DFT results

K2Si (R-3m), (10-10) surface; r²SCAN+rVV10; work function Φ: 1.80 eV